Sr$_3$Mn$_2$Cu$_2$P$_4$ [P$\bar{3}$m1] / HSE06 / theoretical energy gap: 0.48 eV